DFT results

a-InGaZnO4 cooled at a rate of 3 × 10¹² K/s, Ga atom (bonded to 4 O; 3.20 Å from the defect) at an O vacancy holding one H (charge +1; as H on metal; the missing O was bonded to 2 In, 1 Ga and 1 Zn; nearest metals In at 2.1 Å, Zn at 2.2 Å, Ga at 2.2 Å, In at 2.8 Å and Ga at 3.3 Å)
functional: r2SCAN
remark: such values missed their lab check; a learned potential made the glass; includes a lasting rearrangement of the glass; the sign means little, as η is near 1
⁷¹Ga quadrupole coupling C_Q (eQV_zz/h): 22.1 MHz
EFG asymmetry parameter η: 0.96

amorphous InGaZnO_x (In/Ga/Zn molar ratio 2/1/2), Ga atom (bonded to 5 O; 3.36 Å from the defect) at an O vacancy holding one H (charge +1; as H on metal; the missing O was bonded to 2 In and 2 Zn; nearest metals Zn at 1.8 Å, Zn at 1.9 Å, In at 2.2 Å, In at 2.6 Å and Ga at 3.4 Å)
functional: r2SCAN
remark: such values missed their lab check; a learned potential made the glass
⁷¹Ga quadrupole coupling C_Q (eQV_zz/h): -13.0 MHz
EFG asymmetry parameter η: 0.56

Ga2O3 with an amorphous structure, Ga atom (bonded to 5 O; 3.54 Å from the defect) at an O vacancy holding two H (charge 0; as two H on metals; the missing O was bonded to 3 Ga; nearest metals Ga at 1.7 Å, Ga at 1.9 Å, Ga at 2.1 Å, Ga at 2.9 Å and Ga at 3.2 Å)
functional: LAK on r2SCAN geometries
remark: such values missed their lab check; a learned potential made the glass
⁷¹Ga quadrupole coupling C_Q (eQV_zz/h): -18.2 MHz